First-principles data

* C7H5LaO7S [P-1], (010) surface, ending in O over 2 H: r²SCAN+rVV10 outward shift δz of outer O atoms with respect to mid-slab -0.20 Å
* B3 BeS, hydrogen interstitial: r²SCAN with HSE06 band edges ZPL for capture of a valence-band hole (initial charge state -1) 2.08 eV, Franck–Condon relaxation energy on hole trapping by the -1 charge state 1.23 eV, mean phonon energy E_ph for capture of a hole by the -1 charge state 36 meV, Huang–Rhys factor (lower bound) for hole capture in the -1 charge state 34.1, classical barrier height E_b for nonradiative h⁺ capture at q = -1 0.15 eV, luminescence band maximum for radiative capture of a hole by the defect with charge -1 0.85 eV